DFT results

## amorphous In-Zn mixed oxide with a molar In-to-Zn ratio of 2:1, O atom (bonded to 2 In and 1 Zn; 2.87 Å from the defect) at an O vacancy holding two H (charge +2; as one H on metal and a hydroxyl; the missing O was bonded to 4 In; nearest metals In at 1.9 Å, In at 2.4 Å, In at 2.5 Å, In at 2.9 Å and Zn at 3.5 Å)
LAK on r2SCAN geometries results
remark: such values missed their lab check; a learned potential made the glass
¹⁷O quadrupolar coupling constant C_Q: 4.93 MHz

## amorphous Ga-Zn mixed oxide with a molar Ga-to-Zn ratio of 1:1, O atom (bonded to 2 Ga and 1 Zn; 3.38 Å from the defect) at an O vacancy (charge +2; the missing O was bonded to 2 Ga and 1 Zn; nearest metals Zn at 1.8 Å, Ga at 2.0 Å, Ga at 2.4 Å, Ga at 3.0 Å and Zn at 3.2 Å)
LAK on r2SCAN geometries results
remark: such values missed their lab check; a learned potential made the glass
¹⁷O quadrupolar coupling constant C_Q: 5.37 MHz

## amorphous In-Ga mixed oxide with a molar In-to-Ga ratio of 2:1, O atom (bonded to 3 In and 1 Ga at 1.93 to 2.26 Å), quenched sample no. 4, free of defects
LAK on r2SCAN geometries results
remark: such values missed their lab check; a learned potential made the glass
¹⁷O quadrupolar coupling constant C_Q: -2.22 MHz

## amorphous In-Zn oxide (In:Zn = 1:3), O atom (bonded to 1 In and 2 Zn; 2.59 Å from the defect) at interstitial H (charge -1; as H on metal; nearest metals Zn at 1.7 Å, In at 1.9 Å, Zn at 2.2 Å, In at 2.5 Å and Zn at 2.9 Å)
r2SCAN results
remark: such values missed their lab check; a learned potential made the glass; usually not the lowest form at this charge
¹⁷O quadrupolar coupling constant C_Q: 2.30 MHz
asymmetry parameter η of the electric field gradient tensor: 0.82

## Ga2O3 (amorphous), O atom (bonded to 3 Ga; 3.01 Å from the defect) (the lower in coupling of 2 such) at an O vacancy holding one H (charge -1; as H on metal; the missing O was bonded to 3 Ga; nearest metals Ga at 1.7 Å, Ga at 1.7 Å, Ga at 2.0 Å, Ga at 3.3 Å and Ga at 3.3 Å)
HSE06 on r2SCAN geometries results
remark: such values missed their lab check; a learned potential made the glass; metals trap two of the electrons
¹⁷O quadrupolar coupling constant C_Q: 5.94 MHz

## amorphous In-Ga-Zn oxide (In:Ga:Zn = 3:2:1), O atom (neighbours Ga at 2.08 Å (which has 4 O), In at 2.09 Å (5 O), In at 2.14 Å (5 O), In at 2.50 Å (6 O); 2.47 Å from the defect) at an O vacancy (charge +2; the missing O was bonded to 1 In, 1 Ga and 1 Zn; nearest metals Ga at 2.2 Å, In at 2.5 Å, Zn at 2.6 Å, In at 3.1 Å and Ga at 3.5 Å)
LAK on r2SCAN geometries results
remark: such values missed their lab check; a learned potential made the glass
¹⁷O quadrupolar coupling constant C_Q: 3.64 MHz
asymmetry parameter η of the electric field gradient tensor: 0.38

## amorphous Ga-Zn mixed oxide with a molar Ga-to-Zn ratio of 2:1, O atom (neighbours Ga at 1.82 Å (which has 4 O), Ga at 1.92 Å (5 O), Ga at 1.94 Å (4 O); 2.7 Å from the defect) at an O vacancy (charge 0; the missing O was bonded to 2 Ga and 1 Zn; nearest metals Zn at 1.5 Å, Ga at 1.6 Å, Ga at 1.8 Å, Ga at 3.1 Å and Ga at 3.3 Å)
HSE06 on r2SCAN geometries results
remark: such values missed their lab check; a learned potential made the glass
¹⁷O quadrupolar coupling constant C_Q: 4.87 MHz
asymmetry parameter η of the electric field gradient tensor: 0.70

## amorphous In-Ga-Zn oxide (In:Ga:Zn = 3:1:1), O atom (neighbours In at 2.01 Å (which has 4 O), In at 2.14 Å (5 O), In at 2.24 Å (6 O); 2.52 Å from the defect) at an O vacancy (charge 0; the missing O was bonded to 2 In and 1 Ga; nearest metals In at 1.6 Å, Ga at 1.7 Å, In at 2.2 Å, In at 3.1 Å and Zn at 3.5 Å)
r2SCAN results
remark: such values missed their lab check; a learned potential made the glass; the sign means little, as η is near 1
¹⁷O quadrupolar coupling constant C_Q: -2.97 MHz
asymmetry parameter η of the electric field gradient tensor: 0.99